Computed values

rev-vdW-DF2 with HSE06 band edges predicts that P on Mg's site in Mg3CdTe4 (P-43m) (an ordered alloy, with the pure elements as reservoirs) (remark: not checked against measurements) has a formation energy with Fermi level in mid gap of 3.59 eV and a most stable charge with Fermi level in mid gap of 1 e.
HSE06 gives the Ge_Al defect in InAl3As4 (P-43m) (chemically ordered alloy, elemental reservoirs (Δμi = 0 for all species)) (remark: not checked against measurements) a formation energy with Fermi level in mid gap of 1.57 eV, a most stable charge with Fermi level in mid gap of 1 e, a formation energy with Fermi level at valence band top (charge +1) of 0.50 eV, a formation energy with Fermi level at valence band top (charge 0) of 2.19 eV and a formation energy with Fermi level at valence band top (charge -1) of 4.19 eV.
r2SCAN with HSE06 band edges gives the Ru_Si defect in zircon-type hafnium orthosilicate (Δμi = 0 for all elements, relative to the elemental phases) (remark: not checked against measurements) a formation energy with Fermi level in mid gap of 8.94 eV and a most stable charge with Fermi level in mid gap of 0.00 e.
r2SCAN+rVV10 with HSE06 band edges predicts that the Mn_Ga defect in GaAlSb2 (P-4m2) (chemically ordered alloy, elemental reservoirs (Δμi = 0 for all species)) (remark: not checked against measurements) has a formation energy with Fermi level in mid gap of 0.56 eV and a most stable charge with Fermi level in mid gap of -1 e.
rev-vdW-DF2 with HSE06 band edges predicts that the Fe_i defect in cristobalite-like germanium(IV) selenide (I-42d) (Δμi = 0 for all elements, relative to the elemental phases) (remark: a lower state may be missing; not checked against measurements) has a formation energy with Fermi level in mid gap of 0.73 eV and a most stable charge with Fermi level in mid gap of 1 e.
HSE06 gives the Er_Mo defect in 2H-molybdenum(IV) telluride (Δμi = 0 for all elements, relative to the elemental phases) (remark: a hybrid suits this metal reservoir poorly; the guest's 4f shell is frozen; not checked against measurements) a formation energy with Fermi level in mid gap of -0.82 eV, a most stable charge with Fermi level in mid gap of -1 e, a formation energy with Fermi level at valence band top (charge 0) of -0.62 eV, a formation energy with Fermi level at valence band top (charge -1) of -0.22 eV, a formation energy with Fermi level at valence band top (charge -2) of 0.52 eV and a formation energy with Fermi level at valence band top (charge -3) of 1.67 eV.
r2SCAN with HSE06 band edges gives the O_Se defect in MgZn3Se4 (P-43m) (chemically ordered alloy, elemental reservoirs (Δμi = 0 for all species)) (remark: not checked against measurements) a formation energy with Fermi level in mid gap of -0.82 eV and a most stable charge with Fermi level in mid gap of 0.00 e.
r2SCAN with HSE06 band edges predicts that interstitial Pd in CuAu-ordered GaAlAs2 (P-4m2) (an ordered alloy, with the pure elements as reservoirs) (remark: a lower state may be missing; not checked against measurements) has a formation energy with Fermi level in mid gap of 1.09 eV and a most stable charge with Fermi level in mid gap of 0.00 e.
rev-vdW-DF2 with HSE06 band edges gives the Ti_As defect in alpha-arsenic(III) telluride (Wyckoff letter i, multiplicity 4, first shell of 6 Te, mean neighbour distance 2.87 Å, atoms exchanged with the pure elements) (remark: not checked against measurements) a formation energy with Fermi level in mid gap of -1.79 eV and a most stable charge with Fermi level in mid gap of 1 e.
rev-vdW-DF2 with HSE06 band edges gives interstitial Au in γ-InSe (R3m) (with the pure elements as reservoirs) (remark: a lower state may be missing; not checked against measurements) a formation energy with Fermi level in mid gap of 1.29 eV and a most stable charge with Fermi level in mid gap of 1 e.
r2SCAN with HSE06 band edges predicts that the Ca_Y defect in trigonal yttrium oxide fluoride (Δμi = 0 for all elements, relative to the elemental phases) (remark: not checked against measurements) has a formation energy with Fermi level in mid gap of 2.12 eV and a most stable charge with Fermi level in mid gap of -1 e.
HSE06 gives the As_Se defect in Ge4SeS3 (P-1) (chemically ordered alloy, elemental reservoirs (Δμi = 0 for all species)) (remark: not checked against measurements) a formation energy with Fermi level in mid gap of 0.93 eV, a most stable charge with Fermi level in mid gap of -1 e, a formation energy with Fermi level at valence band top (charge 0) of 1.44 eV and a formation energy with Fermi level at valence band top (charge -1) of 1.75 eV.
rev-vdW-DF2 with HSE06 band edges predicts that the B_O defect in ceria (cerium(IV) oxide) (Δμi = 0 for all elements, relative to the elemental phases) (remark: an unsure finite-size correction; not checked against measurements) has a formation energy with Fermi level in mid gap of -0.03 eV and a most stable charge with Fermi level in mid gap of 5 e.
rev-vdW-DF2 with HSE06 band edges predicts that the Mo_Sb defect in BiSbTe3 (P2/m) (chemically ordered alloy, elemental reservoirs (Δμi = 0 for all species)) (remark: an unsure finite-size correction; not checked against measurements) has a formation energy with Fermi level in mid gap of 1.18 eV and a most stable charge with Fermi level in mid gap of 0.00 e.
rev-vdW-DF2 with HSE06 band edges predicts that the C_i defect in MgZn7Se8 (F-43m) (chemically ordered alloy, elemental reservoirs (Δμi = 0 for all species)) (remark: a lower state may be missing; not checked against measurements) has a formation energy with Fermi level in mid gap of 5.46 eV and a most stable charge with Fermi level in mid gap of 1 e.
HSE06 predicts that the Ag_Zr defect in antiferroelectric lead zirconium oxide (Δμi = 0 for all elements, relative to the elemental phases) (remark: a hybrid suits this metal reservoir poorly; not checked against measurements) has a formation energy with Fermi level in mid gap of 9.56 eV, a most stable charge with Fermi level in mid gap of -3 e, a formation energy with Fermi level at valence band top (charge +1) of 13.33 eV, a formation energy with Fermi level at valence band top (charge 0) of 13.42 eV, a formation energy with Fermi level at valence band top (charge -1) of 13.72 eV and a formation energy with Fermi level at valence band top (charge -2) of 14.46 eV.
rev-vdW-DF2 with HSE06 band edges gives the Sc_Ti defect in cubic strontium titanium oxide (Δμi = 0 for all elements, relative to the elemental phases) (remark: not checked against measurements) a formation energy with Fermi level in mid gap of 0.61 eV and a most stable charge with Fermi level in mid gap of -1 e.
r2SCAN+rVV10 with HSE06 band edges gives Nb on Zn's site in MgZnSe2 (P-4m2) (an ordered alloy, with the pure elements as reservoirs) (remark: not checked against measurements) a formation energy with Fermi level in mid gap of 1.50 eV and a most stable charge with Fermi level in mid gap of 1 e.
HSE06 predicts that B on La's site in rhombohedral LaAlO3 (R-3c) (with the pure elements as reservoirs) (remark: a lower state may be missing; a hybrid suits this metal reservoir poorly; not checked against measurements) has a formation energy with Fermi level in mid gap of 5.75 eV, a most stable charge with Fermi level in mid gap of 0.00 e, a formation energy with Fermi level at valence band top (charge +1) of 5.29 eV and a formation energy with Fermi level at valence band top (charge 0) of 5.75 eV.
r2SCAN+rVV10 with HSE06 band edges predicts that interstitial Li in As2Se3 (C2/m) (with the pure elements as reservoirs) (remark: a lower state may be missing; not checked against measurements) has a formation energy with Fermi level in mid gap of -1.65 eV and a most stable charge with Fermi level in mid gap of 1 e.
rev-vdW-DF2 with HSE06 band edges gives the C_In defect in InAl3P4 (P-43m) (chemically ordered alloy, elemental reservoirs (Δμi = 0 for all species)) (remark: not checked against measurements) a formation energy with Fermi level in mid gap of 3.64 eV and a most stable charge with Fermi level in mid gap of 1 e.
r2SCAN+rVV10 with HSE06 band edges gives the Ir_Pb defect in galena (lead sulphide) (Δμi = 0 for all elements, relative to the elemental phases) (remark: not checked against measurements) a formation energy with Fermi level in mid gap of 2.40 eV and a most stable charge with Fermi level in mid gap of 1 e.
r2SCAN with HSE06 band edges predicts that the Li_Ga defect in GaAl7N8 (Cm) (chemically ordered alloy, elemental reservoirs (Δμi = 0 for all species)) (remark: not checked against measurements) has a formation energy with Fermi level in mid gap of 2.21 eV and a most stable charge with Fermi level in mid gap of -2 e.
r2SCAN+rVV10 with HSE06 band edges predicts that the Cl_Se defect in rhombohedral bismuth triselenide (Wyckoff 6c, CN = 3 (Bi), d_avg = 2.85 Å, μi = μi(elemental phase)) (remark: not checked against measurements) has a formation energy with Fermi level in mid gap of -0.99 eV and a most stable charge with Fermi level in mid gap of 1 e.
rev-vdW-DF2 with HSE06 band edges gives the Ir_Al defect in aluminium antimonide (Δμi = 0 for all elements, relative to the elemental phases) (remark: not checked against measurements) a formation energy with Fermi level in mid gap of 2.47 eV and a most stable charge with Fermi level in mid gap of 0.00 e.
HSE06 predicts that the Pt_i defect in tetragonal lead titanium oxide (P4mm) (Δμi = 0 for all elements, relative to the elemental phases) (remark: a lower state may be missing; a hybrid suits this metal reservoir poorly; not checked against measurements) has a formation energy with Fermi level in mid gap of 2.50 eV, a most stable charge with Fermi level in mid gap of 2 e and a formation energy with Fermi level at valence band top (charge +2) of -0.62 eV.
HSE06 gives Mn on Zn's site in Zn4SeS3 (P-43m) (an ordered alloy, with the pure elements as reservoirs) (remark: a hybrid suits this metal reservoir poorly; not checked against measurements) a formation energy with Fermi level in mid gap of -0.82 eV, a most stable charge with Fermi level in mid gap of 0.00 e and a formation energy with Fermi level at valence band top (charge 0) of -0.82 eV.
HSE06 predicts that interstitial Ar in In4AsP3 (P-43m) (an ordered alloy, with the pure elements as reservoirs) (remark: a lower state may be missing; not checked against measurements) has a formation energy with Fermi level in mid gap of 3.91 eV, a most stable charge with Fermi level in mid gap of 0.00 e, a formation energy with Fermi level at valence band top (charge +2) of 3.33 eV and a formation energy with Fermi level at valence band top (charge 0) of 3.91 eV.
HSE06 predicts that the K_Al defect in GaAl3P4 (P-43m) (chemically ordered alloy, elemental reservoirs (Δμi = 0 for all species)) (remark: not checked against measurements) has a formation energy with Fermi level in mid gap of 4.98 eV, a most stable charge with Fermi level in mid gap of -1 e, a formation energy with Fermi level at valence band top (charge +3) of 4.52 eV, a formation energy with Fermi level at valence band top (charge +1) of 4.57 eV, a formation energy with Fermi level at valence band top (charge 0) of 5.07 eV and a formation energy with Fermi level at valence band top (charge -1) of 6.13 eV.